Calculations on the reaction O-H* + SiMe3(NMe2) + NH3 → O-SiMe3* + HNMe2 + NH3 (first ligand exchange) on hydroxylated α-cristobalite SiO2(101) with 4.9 single silanols per nm² (surface cell area 1.63 nm²) with r²SCAN+rVV10 (remark: the saddle covers only part of the step) yield a ZPE correction to the activation barrier, relative to the adsorbed state of 0.02 eV and a change in the transition-state energy on including ZPE, versus separated reactants of 0.13 eV.
With HSE, we obtain for the fluorine–nitrogen complex (F(i)–N(C)) in 4H-SiC in P63mc (4H polytype, charge +1, spin 1/2, on the quasi-cubic site of C, about Cs symmetry, nucleus: F with 2 Si at 1.63 to 2.00 Å, part of the defect, 1.95 Å from the atom with the most spin) (remark: this charge is never the stable one; in a test radical the isotropic part was over 25% off the all-electron value) a smallest-magnitude ¹⁹F HFC tensor principal component of 372 MHz, a ¹⁹F principal hyperfine coupling constant (intermediate in magnitude) of 374 MHz, a largest-magnitude principal value of the ¹⁹F hyperfine tensor of 868 MHz and a core-electron contribution A_1c to the ¹⁹F Fermi contact term of -108 MHz.
Calculations on an In atom (bonded to 5 O at 2.09 to 2.18 Å) (the higher in coupling of 2 such) in In-Ga-Zn oxide (amorphous, 2:1:2 metal atomic ratio) (sample 3, generated by quenching, no defect introduced) with r²SCAN (remark: such values missed their lab check, which had only other elements; a learned potential made the glass) yield a QCC C_Q for In-115 of 295 MHz and a quadrupole asymmetry parameter η of 0.32.
With PBEsol ΔSCF on r²SCAN+rVV10 geometries, we obtain for SnO2(110) (rutile, clean surface) (remark: its lab check passed, but had no case like this; its calibration, in a metal, may not carry over) a Sn 3d5/2 core-level binding energy of an interior atom about 6 Å below the surface (relative to vacuum, calibrated against one experimental peak) of 492.61 eV.
With r²SCAN, we obtain for a Ga atom (bonded to 4 O; 3.17 Å from the defect) at interstitial H (charge -1; as a hydroxyl; nearest metals Ga at 2.4 Å, In at 2.5 Å, Zn at 2.6 Å, In at 2.7 Å and Zn at 2.7 Å) in a-InGaZnO4 model prepared by cooling at 270 K/ps (remark: not checked against measurements; a learned potential made the glass; it may ionize in a larger cell; metals trap two of the electrons, and in HSE06 such forms are almost never as stable as charge +1; includes a lasting rearrangement of the glass; without the cell's charged background, about 0.2 eV higher per unit of positive charge; with the core hole its sign may differ) a Ga 1s BE shift (initial state only) vs. mean Ga BE of the defect-free film of 0.27 eV and an initial-state Ga 1s core-level binding energy shift relative to the same atom in the defect-free structure of 0.18 eV.
Calculations on an O atom (neighbours Zn at 2.03 Å (which has 4 O), In at 2.14 Å (3 O), In at 2.17 Å (5 O), In at 2.21 Å (6 O); 3.26 Å from the defect) at an O vacancy holding one H (charge 0; as H on metal; the missing O was bonded to 2 In and 2 Zn; nearest metals In at 2.0 Å, Zn at 2.0 Å, In at 2.2 Å, Zn at 2.7 Å and Ga at 3.6 Å) in In-Ga-Zn oxide (amorphous, 5:1:6 metal atomic ratio) with HSE06 on r²SCAN geometries (remark: not checked against measurements; a learned potential made the glass; this form is never the stable one in HSE06) yield a ¹⁷O a_iso of -45.5 MHz, a ¹⁷O hyperfine principal value (smallest in magnitude) of -36.5 MHz, an intermediate-magnitude principal value of the ¹⁷O hyperfine tensor of -36.7 MHz and a largest-magnitude principal value of the ¹⁷O hyperfine tensor of -63.1 MHz.
Calculations on Mg on Si's site in β-Si3N4 in P63/m (net spin 1 μB at charge -1 and 0 μB at charge -2) with HISS (remark: from an extrapolated curve; such barriers missed their lab check, and real ones can be far lower) yield a classical hole-capture energy barrier from the crossing of the configuration-coordinate curves, initial charge -2 of 0.28 eV.
Calculations on a pseudomorphic double layer of aluminum on the (0001) surface of ruthenium with r²SCAN+rVV10 (remark: the added element's arrangement is assumed) yield a work function Φ of 4.02 eV.